1. monoclinic CrFeLi2O4 (space group C2/m, no. 12), ion: H, by: interstitial, directions: 1: HSE06 (on a learned potential's structures, which DFT didn't relax again where its forces were small, with any size correction from that potential's own relaxations, and in HSE06's lattice) migration barrier for interstitial H along the easiest path, by HSE06 0.56 eV
2. trigonal ZnMg2O3 (space group P-3m1, no. 164), ion: H, by: interstitial, directions: 1: a search for hops corrected in HSE06 (with a learned potential, which alone relaxed some or all structures) migration barrier for interstitial H along the easiest path, by HSE06 0.64 eV